Formula  System  Method  Remark  r_min at 300 eV [Å]  r_min at 1000 eV [Å]  r_min at 3000 eV [Å]
Br + Os system (two neutral atoms in free space)  collision: head-on, energy: CM frame, electronic state: lowest found  scalar-relativistic LDA  not checked against measurements  0.923  0.684  0.506